* amorphous SiO2 with 4.1 OH per 100 Å² of surface, reaction Ru(tmm)(CO)3 → Ru(tmm)(CO)2* + CO (Ru(tmm)(CO)3 = tricarbonyl(trimethylenemethane)ruthenium) at a full inhibitor layer of (tert-butyl)(dimethylamino)dimethylsilane (bound by SiMe2(tBu)(NMe2) + H* → SiC6H15* + C2H7N; 2.1 per nm²), 1.45 nm² cell: rev-vdW-DF2//r2SCAN+rVV10 (remark: not checked against measurements; from a constrained structure, not a true saddle; one patch of a glass that a learned potential made; the slab has a lower form) apparent barrier (transition state vs. separated reactants) 1.69 eV, ΔE‡ (from the adsorbed state) 2.27 eV, inhibitor-induced shift in transition-state energy (inhibited minus uninhibited surface, each at its best site) 0.61 eV
* bare Ru(0001), reaction HfI4 → HfI3* + I* at a full inhibitor layer of pyridine (bound by pyridine → pyridine*; 2.5 per nm²), less one molecule per cell,, 1.57 nm² cell: r2SCAN+rVV10 (remark: not checked against measurements; other bonds change too; the inhibitors move aside, over an unknown barrier) apparent barrier (transition state vs. separated reactants) -3.86 eV, ΔE‡ (from the adsorbed state) 0.18 eV, inhibitor-induced shift in transition-state energy (inhibited minus uninhibited surface, each at its best site) 1.72 eV, reaction energy before product desorption, relative to the separated reactants -3.97 eV
* amorphous Si3N4 with 4.3 NH2 and 4.3 NH per 100 Å² of surface, reaction [C2H3O2]* + Mo(NtBu)2(NMe2)2 → NMe2* + [C2H3O2]Mo(NtBu)2(NMe2) (Mo(NtBu)2(NMe2)2 = bis(tert-butylimido)bis(dimethylamido)molybdenum) at a full inhibitor layer of acetic acid (bound by AcOH + NH2* → C2H3O2* + NH3; 4.3 per nm²), less one molecule per cell,, 1.16 nm² cell: HSE06-D3(BJ)//r2SCAN+rVV10 (remark: not checked against measurements; an unconfirmed saddle; its edge-sharing tetrahedra may be unusually reactive; one patch of a glass that a learned potential made; the slab has a lower form) apparent barrier (transition state vs. separated reactants) 1.39 eV, ΔE‡ (from the adsorbed state) 2.42 eV
* amorphous Al2O3 with 7.2 OH per 100 Å² of surface, reaction O-[C2H6ClSi]* + MoCl5 → O-MoCl4* + [C2H6ClSi]Cl at a full inhibitor layer of dichlorodimethylsilane (bound by SiMe2Cl2 + H* → SiC2H6Cl* + HCl; 3.6 per nm²), 1.11 nm² cell: r2SCAN+rVV10 (remark: not checked against measurements; from a constrained structure, not a true saddle; one patch of a glass that a learned potential made; the slab has a lower form) apparent barrier (transition state vs. separated reactants) 2.98 eV, ΔE‡ (from the adsorbed state) 3.49 eV
* bare (110) face of tungsten, reaction HfCp(NMe2)3 → Hf(C5H5)(NMe2)2* + NMe2* (HfCp(NMe2)3 = (cyclopentadienyl)tris(dimethylamido)hafnium) at a full inhibitor layer of butylphosphonic acid (bound by BuPO3H2 → PC4H10O3* + ½ H2; 5.4 per nm²), 1.48 nm² cell: r2SCAN+rVV10 (remark: not checked against measurements; a surface atom is drawn up, over an unknown barrier; from a constrained structure, not a true saddle) apparent barrier (transition state vs. separated reactants) 9.55 eV, ΔE‡ (from the adsorbed state) 10.24 eV, inhibitor-induced shift in transition-state energy (inhibited minus uninhibited surface, each at its best site) 12.52 eV